Calculations on cubic Co₂LiSi (Fm3̄m) (at the lattice parameters of LiRh₂Si) with HSE06 yield a mean density of states in a window of roughly ±0.2 eV centred on E_F of 0.311 states/eV per atom, a spin polarization P close to the Fermi level of -26.71 % and a maximum local spin moment of 1.777 μB.
Calculations on Pt2CoAl3 (P4/mmm) (-1.5% uniaxial strain along [110]) with HISS yield an average volume per atom of 13.0 Å3/atom.
With r2SCAN, we obtain for monoclinic Cr₂V₄N₃ (C2) (at the lattice parameters of Nb₂V₄N₃) (remark: doubtful) a net magnetization of 0.22 μB/atom.
With MS-PBEl, we obtain for MgAs2O6 (P-31m) a calculated lowest direct bandgap of 3.487 eV.
With PBEsol, we obtain for orthorhombic CuMgRbSe₂ (Cmme) (remark: without LO-TO splitting) a highest phonon wavenumber at q = 0 (without LO–TO splitting) of 337 cm⁻¹.
Calculations on trigonal AlGeP (P3m1) (at the lattice parameters of AlSiP) with r2SCAN yield an average nearest-neighbor distance of 2.350 Å and an average distance from the Ge site to its 4 nearest neighbors of 2.391 Å.
With r2SCAN+rVV10, we obtain for trigonal Pt₂ZrS₂Te₄ (P3m1) (ε_biax = +2.25% in the (0001) plane) an out-of-plane strain normal to (0001) of -2.655 %.
With RPA@r2SCAN, we obtain for hexagonal niobium disilicide an E_f of -0.51 eV per atom. In the lab, it shows a formation enthalpy of -138.2 kJ/mol.
With r2SCAN, we obtain for In5P4Sb (I-4m2) (-3% biaxial strain in the (001) plane, other dimensions held) a calculated lowest direct bandgap of 0.653 eV.
With HSE06, we obtain for orthorhombic Sn₂Pb₂ZnTe₅ (Imm2) a calculated band gap E_g of 0.00 eV.
Calculations on LaAlSeS (Pm) (-0.8% biaxial strain in the (001) plane) with PET-OMAD-S (machine-learned potential) yield a strain energy per atom of 1.006 meV/atom and a mean in-plane stress (negative in compression) of -0.880 GPa.
With LDA, we obtain for tetragonal SnAlAgTe₄ (I4̄) an electron effective mass of 0.30 m_e.
Calculations on cubic ordered Ba₀.₂₅Sr₀.₇₅O (Pm3̄m) (ε_biax = -2% in the (001) plane) with HSE06 yield a calculated lowest direct bandgap of 3.703 eV, a strain energy per atom of 8.745 meV/atom and a mean in-plane stress (negative in compression) of -4.040 GPa.
With r2SCAN+D3(BJ), we obtain for TeBr3 (Cm) (at 1 GPa) a calculated band gap E_g of 2.34 eV.
Calculations on tetragonal PtCuW₂ (P4/mmm) with r2SCAN yield an E_f of 0.12 eV per atom.
Calculations on orthorhombic ZnIr₃ (Cmmm) with rVV10 yield a mean density of states in a window of roughly ±0.2 eV centred on E_F of 0.942 states/eV per atom and a ⟨v_F⟩ of 4.259 10⁵ m/s.
With PBEsol, we obtain for MgBeSi2P4 (I-4) (remark: doubtful: the cell and its end members may not have kept one structure) a ΔE_mix vs. I4̄2d MgSiP₂ and I4̄2d BeSiP₂ of 52.20 meV/atom.
With r2SCAN, we obtain for tetragonal AuRhNb (I4mm) a lattice parameter a of 3.373 Å, a c lattice constant of 8.644 Å, a ρ of 13.26 g/cm3 and an average nearest-neighbor distance of 2.715 Å.
With HSE06, we obtain for MnCuGa (P63/mmc) a mean density of states in a window of roughly ±0.2 eV centred on E_F of 0.296 states/eV per atom, a spin polarization P close to the Fermi level of -20.10 % and a maximum local spin moment of 4.305 μB.
With r2SCAN, we obtain for monoclinic SnHfO₄ (C2/c) (remark: without LO-TO splitting) a highest phonon wavenumber at q = 0 (without LO–TO splitting) of 741 cm⁻¹.
With r2SCAN, we obtain for rhombohedral ordered Cd₀.₂Hg₀.₄Zn₀.₄O (R3m) an average volume per atom of 14.7 Å3/atom.
Calculations on tetragonal ZnRhV (P4/nmm) (ε_biax = -3% in the (001) plane) with vdW-DF3-opt2 yield a lowest optical-branch frequency at the BZ center (negative for an imaginary mode) of 73.99 cm⁻¹.
Calculations on monoclinic Cu₃Pt₂ (C2/m) with r2SCAN yield an average distance from the Pt site to its 12 nearest neighbors of 2.657 Å.
With PBEsol, we obtain for rhombohedral ordered Mg₀.₄Zn₀.₆S₀.₈Te₀.₂ (R3m) ((0001) biaxial strain, ε_∥ = +1.5%, ε_⊥ = 0) (remark: without LO-TO splitting) a highest phonon wavenumber at q = 0 (without LO–TO splitting) of 382 cm⁻¹.